Calculated properties

indium aluminum arsenide (In2AlAs3) in P63mc, As_In^0 defect (site 2 of 2), pure-element reservoirs, 36-atom supercell by r2SCAN+D3(BJ) => formation energy E_f 1.96 eV
intermetallic Ag5Cu in P4/mmm, V_Cu^0 defect, 24 atoms/cell by HSE06 => density of states within about 0.4 eV of the Fermi energy 0.237 states/eV per atom
Ag4SnSb in P4/mmm, (110) surface, 5.2 Å film by PBEsol => vacuum work function 4.50 eV
intermetallic Nb2Pd in P4/nmm, Hf_Nb defect (next to 13 Nb and 1 Pd), site fraction 1/16 by rev-vdW-DF2 => density of states within about 0.4 eV of the Fermi energy 0.878 states/eV per atom
BaAu2SiSe4 in I222, Si_Au^0 defect, pure-element reservoirs, 32-atom supercell by r2SCAN => formation energy E_f 2.11 eV
strontium nickel copper phosphide (Sr2NiCuP2) in P-6m2, (11-20) face, 7.9 Å thin film by PBEsol => surface energy 1.13 J/m²
intermetallic YScRhPt in P4mm, (110) face, 11.7 Å thin film by r2SCAN+SOC => calculated band gap 0.00 eV
Ti4C3Ge MAX phase, Hf_Ti defect (6-fold site), dopant: Hf, 3.12% by OFR2 => density of states within about 0.4 eV of the Fermi energy 0.281 states/eV per atom
niobium nickel phosphide (Nb4NiP) in P4/mcc, (101) face, 5.8 Å thin film by r2SCAN => vacuum work function 3.99 eV
Sr4O2TeSe in Amm2 by r2SCAN => hole conductivity effective mass (directional harmonic mean) 0.494 m₀
barium copper vanadium sulfide (Ba2Cu3VS6) in C2/c by MACE-MPA-0 (machine-learned potential) => ΔHf -1.06 eV atom⁻¹
Pt3Al in I4/mcm, Bi substituting for Al, 1 in 8 by r2SCAN => a-axis length 5.533 Å, c-axis length 7.889 Å, average bond length at the dopant site (12 nearest neighbors) 2.867 Å, ΔV_atom/V_atom 2.304 %